First-principles data

Crystal; Symmetry; Case; Theory; Remark; Result
RbTi2Br9; #13; Ti-site Nb; r²SCAN+rVV10 with HSE06 band edges; -; emission width at 300 K (hole capture at charge 0) 0.38 eV
ordered Sc0.125Al0.875N; #8; Sc-site Tm; r²SCAN with HSE06 band edges; -; emission width at 300 K (electron capture at charge +1) 0.54 eV
GaSe2; #1; Se vacancy, Wyck. 1a, frac. coords. 0.5 0.89 0.24; r²SCAN+rVV10 with HSE06 band edges; From another starting structure this defect rearranged the whole cell, so a lower form exists, its energies are upper limits, and its levels may be wrong; emission width at 300 K (hole capture at charge -1) 0.39 eV
CuAu-I ordered In0.5Ga0.5As; -; antisite As on the In sublattice; r²SCAN+rVV10 with HSE06 band edges; further charges may be stable; emission width at 300 K (electron capture at charge +2) 0.23 eV